Task: estimate the GGA-PBE result for a freestanding sheet of WTiSe₄.
Answer: mean distance to the nearest neighbour 2.552 Å, height between the outermost atoms 3.361 Å, lattice constant a 3.374 Å, lattice constant b 5.940 Å and mean distance from the Ti site to its 6 nearest neighbours 2.579 Å